DFT results

Q: What does r2SCAN+rVV10 give for MoCl5 adsorbed on a full inhibitor layer of diethyl sulfide (bound by Et2S → C2H5S* + C2H5*; 2.7 per nm²), less one molecule per cell, on clean W(110) (1.48 nm² supercell) (remark: not checked against measurements; the inhibitors move aside, over an unknown barrier)?
A: The molecular ΔE_ads (negative for binding) is -6.03 eV.

Task: estimate the HSE06 ΔSCF on r2SCAN geometries result for Ti on Mg's site in MgO in Fm-3m (charge +2, atom: O with 1 Ti at 1.99 Å and 5 Mg at 2.15 to 2.27 Å, 2.0 Å from the defect) (remark: such values missed their lab check).
Answer: E_B(O 1s) − E_B(O 1s, perfect crystal) 1.43 eV